Q: What does HSE06 (partly with r2SCAN force constants) + T-matrix and Boltzmann transport give for Er on In's site in ZnInGaO4 (R3m) (ordered model, neutral, averaged over directions) (remark: the same calculation in r2SCAN missed its lab check; the real, disordered material conducts heat much less well)?
A: The defect concentration giving ΔκL/κL,0 = −10% at room temperature is 8.5e+19 per cm³.

Q: What does HSE06 (partly with r2SCAN force constants) + T-matrix and Boltzmann transport give for the point defect P(Al) in alpha-Al2O3 (neutral, averaged over directions) (remark: the same calculation in r2SCAN missed its lab check)?
A: The defect concentration giving ΔκL/κL,0 = −10% at room temperature is 4.1e+19 per cm³ and the defect concentration giving ΔκL/κL,0 = −50% at room temperature is 7.9e+20 per cm³.